First-principles data

Q: What does r2SCAN+rVV10//rev-vdW-DF2 give for the reaction Ru(chd)(CO)3* → Ru(cyclo[CH2CHCHCHCHCH])(CO)3* + H* on Ru(10-15) (chd: 1,3-cyclohexadiene) (remark: this method puts whole depositions too far uphill; an adsorbate's ring lies on the surface, and has nearly left its metal)?
A: The reaction energy (each species adsorbed separately) is -0.95 eV.

Q: What does rev-vdW-DF2//r2SCAN+rVV10 give for the reaction SiCl3* + H* → SiCl2* + HCl(g) (elimination from an adsorbed fragment; the group's Cl leaves with the other site's H) at two neighbouring atoms of a step's edge (Si-SiCl3 and Si-H) on Si(001)-(2×1):H surface with SB steps of the nonrebonded type, bare only at the reaction site (surface supercell of 4.73 nm²) (remark: not checked against measurements; the path's product lies well above the lowest)?
A: The reaction energy (to the separated products) is 2.78 eV, the reaction energy (to the adsorbed products, before desorption) is 2.52 eV and the desorption energy of the gaseous product is 0.26 eV.